Calculated properties

When the Mössbauer signal from 197Au nuclei in Sr₃Ag₄Au₂ in C2/m, No. 12 is calculated with DFT-r2SCAN, the Au quadrupole splitting is 2.46 mm/s, the Au-site V_zz is 23.2 ×10²¹ V/m² and the EFG asymmetry parameter η at the Au site is 0.07.
When the Mössbauer signal from 197Au nuclei in Ba₂Pd₄AuSn₃ in P4̄m2, No. 115 is calculated with DFT-r2SCAN, the Au quadrupole splitting is 1.39 mm/s, the Au-site V_zz is 13.2 ×10²¹ V/m² and the EFG asymmetry parameter η at the Au site is 0.00.
When ZrAuIn2 in P4/mmm is calculated with DFT-r2SCAN, the magnitude of the Au quadrupole coupling constant is 242 MHz and the highest NQR transition frequency for Au is 121 MHz.
When Rb₂MgCrF₆ in I4/mmm, No. 139 is calculated with r2SCAN+U shifted to the HSE06 gap, the refractive index extrapolated to infinite wavelength is 1.47, the electronic contribution to the dielectric constant is 2.16, the 589 nm refractive index is 1.48, the double refraction at long wavelengths is 0.005, the birefringence Δn at 589 nm is 0.004 and the Abbe coefficient is 100.
When Zr₂IrAl₈ in P4/mmm, No. 123 is calculated with DFT-r2SCAN, the Ir-site V_zz is 12.5 ×10²¹ V/m², the EFG asymmetry parameter η at the Ir site is 0.00, the magnitude of the Ir quadrupole coupling constant is 246 MHz and the highest NQR transition frequency for Ir is 123 MHz.
When Tm incorporated on the Zn sublattice (TmZn) in chalcopyrite ZnSiSb₂ is calculated with DFT-HSE06 (remark: 4f levels left out), the (+1/0) level's depth below the conduction band minimum is 0.37 eV.
When the Mössbauer signal from 197Au nuclei in Cu₂AuZn₅ in Fmmm, No. 69 is calculated with DFT-r2SCAN, the Au quadrupole splitting is -0.28 mm/s, the Au-site V_zz is -2.55 ×10²¹ V/m² and the EFG asymmetry parameter η at the Au site is 0.55.
We ran r2SCAN+SOC on Na₂MnGe₂Se₆ in I4/mcm, No. 140 and found that its magnetocrystalline anisotropy constant is -0.011 MJ/m³ and its magnetocrystalline anisotropy (MCA) is -0.020 meV per magnetic atom.
When Ca₂Ir₅InB₂ in P4/mbm, No. 127 is calculated with DFT-r2SCAN, the B-site V_zz is -0.27 ×10²¹ V/m² and the EFG asymmetry parameter η at the B site is 0.81.
When Pt₂B in P6₃/mmc, No. 194 is calculated with DFT-r2SCAN, the hyperbolic bandwidth is 0.00 eV.
When Ba₆Sn₂P in P2₁/c, No. 14 is calculated with DFT-r2SCAN, the electron band mass is 1.40 m0.
When Ti₄VRu₃ in Pmmm, No. 47 is calculated with r2SCAN+SOC, the magnetocrystalline anisotropy constant is 0.077 MJ/m³ and the magnetocrystalline anisotropy (MCA) is 0.057 meV per magnetic atom.